Simulation summary

BaSr2Ga (space group Cmcm) by r2SCAN meta-GGA => density of states at the Fermi energy 0.27 per eV per atom
monoclinic Ti<sub>2</sub>CsCl<sub>7</sub> (space group P2<sub>1</sub>/m, no. 11) by r2SCAN+U+rVV10 => 5p orbital population per Cs atom (occupied states) 6.0, cesium 5p band centre (filled states only, valence band top at zero) -7.19 eV, 3d orbital population per Ti atom (occupied states) 2.4, titanium 3d band centre (filled states only, valence band top at zero) -2.38 eV, 3p orbital population per Cl atom (occupied states) 5.5, chlorine 3p band centre (filled states only, valence band top at zero) -2.99 eV
cubic GaInZn (space group F-43m, no. 216) by r2SCAN meta-GGA => bare Drude plasma energy 8.86 eV, lowest plasmon energy 11.98 eV, Q<sub>LSP</sub> (−ε′/ε″) at 633 nm 1.9, solar energy absorption of an opaque layer 17 %, VLT (10 nm film) 15 %, mean interband ε″ (800–2500 nm) 37
PbInBr3 (space group P21/m) by r2SCAN+rVV10 => hole effective mass along the b axis 0.89 mₑ, effective hole mass along a direction 3° from the a axis 1.1 mₑ, valence-band hole effective mass at an angle of 3° to the reciprocal axis c* 3.1 mₑ